DFT results

Calculations on an O atom (in a molecule with no bond to the surface; bonded to C; accepting 2 H bonds from O) of intact adsorbed butanal on OH-terminated α-cristobalite SiO$_2$(101) bearing 4.9 single Si–OH groups per square nanometer (coverage 0.61 × 10¹⁴ cm⁻²) with r2SCAN+rVV10 (remark: at best metastable, as a reacted form is lower) yield a length of the O–C bond of 1.22 Å, a minimum H···A hydrogen-bond distance with this atom as acceptor A and O as donor of 1.72 Å and a height z (z = 0 at the top heavy atom of the adsorbate-free surface) of 1.2 Å.
Calculations on an O atom (bonded to C, and to Si of the surface) of intact adsorbed HCOOH on clean Si(100)-p(2×2) with buckled dimers (coverage 0.85 × 10¹⁴ cm⁻²) with r2SCAN ΔSCF on r2SCAN+rVV10 geometries (remark: not checked against measurements; at best metastable, as a reacted form is lower) yield an O 1s CLS vs. C-bonded O in gas-phase HCOOH of -2.93 eV, an initial-state contribution to the O 1s core-level shift relative to O bonded to C in gas-phase HCOOH of 0.34 eV and a screening term in ΔE$_B$(O 1s) relative to C-bound O in HCOOH(g) of -3.27 eV.